Calculated properties

r2SCAN, from the optical spectrum gives CaZnAl (space group Imma, No. 74) a plasma energy of the free electrons of 5.27 eV.

PBEsol, from the optical spectrum gives K3BaMgSi (space group P4/nmm, No. 129) (wavelength: 633, thickness: 10) a plasma energy of the free electrons of 2.95 eV.

r2SCAN, from the optical spectrum gives BaAu2Sb2 (space group I4/mmm, No. 139) a plasma energy of the free electrons of 5.69 eV.

r2SCAN+rVV10, from the optical spectrum predicts that Li5Sb4 (space group I4/mmm, No. 139) has a plasma energy of the free electrons of 7.57 eV.

r2SCAN+rVV10, from the optical spectrum gives Na3Sn2Bi (space group P4/mmm, No. 123) a plasma energy of the free electrons of 7.45 eV.

r2SCAN, from the optical spectrum predicts that LiAl3 (space group I4/mmm, No. 139) has a plasma energy of the free electrons of 8.56 eV.

r2SCAN+rVV10, from the optical spectrum predicts that ThHSe (space group P4/nmm) has a plasma energy of the free electrons of 4.29 eV.

r2SCAN, from the optical spectrum predicts that CaAl4 (space group I4/mmm, No. 139) (wavelength: 260, thickness: 10) has a plasma energy of the free electrons of 4.62 eV.